DFT results

formula	symmetry	theory	result
Ni6Ga2N	P4/mmm, #123	DFT-r2SCAN	N quadrupolar coupling constant CQ (absolute value) 0.828 MHz; highest N NQR frequency 0.621 MHz
RbNaHfBr6	P-31c, #163	r²SCAN+rVV10	Na quadrupolar coupling constant CQ (absolute value) 0.427 MHz; highest Na NQR frequency 0.213 MHz; Hf-site Vzz -1.82 ×10²¹ V/m²; ηQ(Hf) 0.00; Hf quadrupolar coupling constant CQ (absolute value) 149 MHz; highest Hf NQR frequency 31.8 MHz
NaBa2Ag2	P4/mbm, #127	DFT-r2SCAN	Ba quadrupolar coupling constant CQ (absolute value) 24.3 MHz; highest Ba NQR frequency 12.1 MHz; Ag-site Vzz 4.24 ×10²¹ V/m²; ηQ(Ag) 0.81
Cu2MnCl6	P2_1/c, #14	r²SCAN+U	Mn quadrupolar coupling constant CQ (absolute value) 53.2 MHz; highest Mn NQR frequency 15.7 MHz
La2Pt3InSi4	P-4m2, #115	DFT-r2SCAN	In quadrupolar coupling constant CQ (absolute value) 205 MHz; highest In NQR frequency 34.2 MHz
Pt2VGa	P4/mmm, #123	DFT-r2SCAN	Ga quadrupolar coupling constant CQ (absolute value) 12.5 MHz; highest Ga NQR frequency 6.26 MHz
pyrite-type RuS2	Pa-3	DFT-r2SCAN	S quadrupolar coupling constant CQ (absolute value) 26.3 MHz; highest S NQR frequency 13.1 MHz
MnHf(SO4)3	R3c, #161	r²SCAN+U	Hf quadrupolar coupling constant CQ (absolute value) 134 MHz; highest Hf NQR frequency 28.7 MHz; S-site Vzz -3.91 ×10²¹ V/m²; ηQ(S) 0.39; S quadrupolar coupling constant CQ (absolute value) 6.56 MHz; highest S NQR frequency 3.36 MHz
C12H6N2O2S2	P2_1/c, #14	r²SCAN+rVV10	N quadrupolar coupling constant CQ (absolute value) 3.40 MHz; highest N NQR frequency 2.87 MHz; S-site Vzz 17.2 ×10²¹ V/m²; ηQ(S) 0.52; S quadrupolar coupling constant CQ (absolute value) 28.9 MHz; highest S NQR frequency 15.1 MHz
ScPd2Sb	Pmmn, #59	DFT-r2SCAN	Pd quadrupolar coupling constant CQ (absolute value) 43.5 MHz; highest Pd NQR frequency 12.6 MHz; Sb-site Vzz -17.9 ×10²¹ V/m²; ηQ(Sb) 0.15; Sb quadrupolar coupling constant CQ (absolute value) 235 MHz; highest Sb NQR frequency 70.3 MHz
LaTiAlGe2	I-4m2, #119	DFT-r2SCAN	Ti quadrupolar coupling constant CQ (absolute value) 18.6 MHz; highest Ti NQR frequency 3.99 MHz; Al-site Vzz 1.98 ×10²¹ V/m²; ηQ(Al) 0.00; Al quadrupolar coupling constant CQ (absolute value) 7.01 MHz; highest Al NQR frequency 2.10 MHz
Ba2CaSe3	P-3m1, #164	r²SCAN+rVV10	Ca quadrupolar coupling constant CQ (absolute value) 0.780 MHz; highest Ca NQR frequency 0.167 MHz
RbK4Np3O12	I4/mmm, #139	r²SCAN+U	K quadrupolar coupling constant CQ (absolute value) 2.15 MHz; highest K NQR frequency 1.07 MHz
Ca4Al6WO16	I-43m, #217	DFT-r2SCAN	Al quadrupolar coupling constant CQ (absolute value) 4.26 MHz; highest Al NQR frequency 1.28 MHz; W-site Vzz 0.00 ×10²¹ V/m²
NaZr2VF11	C2/m, #12	r²SCAN+U	Zr quadrupolar coupling constant CQ (absolute value) 27.9 MHz; highest Zr NQR frequency 7.55 MHz; V-site Vzz 0.54 ×10²¹ V/m²; ηQ(V) 0.07; V quadrupolar coupling constant CQ (absolute value) 0.675 MHz; highest V NQR frequency 0.145 MHz
BaSrSiSe4	P2_1/m, #11	r²SCAN+rVV10	Sr quadrupolar coupling constant CQ (absolute value) 17.8 MHz; highest Sr NQR frequency 2.83 MHz; Si-site Vzz -0.62 ×10²¹ V/m²; ηQ(Si) 0.92